{"compound": "CsO3Cl", "space_group": "Pnma", "lab value": "CsO3Cl (R3m): formation enthalpy -395.8 kJ/mol (single crystal, 298 K)", "method": "DFT-r2SCAN", "remark": "doubtful: it includes the strain energy of another functional's geometry", "enthalpy of formation [eV/atom]": -0.83}
{"compound": "Mo4S5SeTe2", "space_group": "P3m1, No. 156", "method": "r2SCAN+rVV10", "remark": "doubtful: it includes the strain energy of another functional's geometry", "enthalpy of formation [eV/atom]": -0.77}